First-principles data

compound, symmetry, system, functional, remark, formation energy [eV]
cubic rubidium magnesium fluoride, -, "neutral missing Mg atom, supercell size: 40 atoms, reference: pure elements", r2SCAN+rVV10, -, 13.94
sodium hydrosulfide, "P2_1/m, no. 11", "neutral missing Na atom, supercell size: 36 atoms, reference: pure elements", DFT (PBEsol), doubtful, 3.23
Sb4Se3Te3, "P1, no. 1", "neutral Te antisite on the Sb site (site 2 of 4), supercell size: 30 atoms, reference: pure elements", rSCAN, doubtful: it includes the strain energy of another functional's geometry, 1.17
AlIn7As6Sb2, "Pm, no. 6", "neutral missing As atom (site 6 of 6), supercell size: 32 atoms, reference: pure elements", r2SCAN meta-GGA, -, 2.64
MoNbSe4, "P-6m2, no. 187", "neutral Mo antisite on the Nb site, supercell size: 24 atoms, reference: pure elements", SevenNet-l3i5 (machine-learned potential), doubtful: it includes the strain energy of another functional's geometry, 0.30
HfTiSi2, P21/m, "neutral Hf interstitial, 32-atom cell, from the pure elements", r2SCAN meta-GGA, doubtful: it includes the strain energy of another functional's geometry, 4.50
Ti2ZrHfO8, "I-4, no. 82", "neutral missing O atom (site 1 of 2), supercell size: 24 atoms, reference: pure elements", WC, doubtful: it includes the strain energy of another functional's geometry, 5.89
Re3As2S3, P-62m, "neutral As-on-Re antisite, 24-atom cell, from the pure elements", DFT (PBE), doubtful: it includes the strain energy of another functional's geometry, 0.35